Calculated properties

Calculations on three-step thermal Rh ALD on Rh(111) (Rh(Me-amd)(CO)2 → O2 → CH3OH) (doses: 10 Pa for 2 s then 100 Pa for 10 s then 100 Pa for 10 s, with 5 s purges, Me-amd: N,N'-dimethylacetamidinate) with a mean-field microkinetic model on RPBE//rev-vdW-DF2 (worse than guessing on published processes) (remark: this model missed its lab check; the model has no sink for the precursor's carbon, so any that stays limits growth; unlimited, CVD-like growth from an endless supply of gas) yield a net areal density of Rh atoms added per cycle at 100 °C of 1.3 atoms/nm².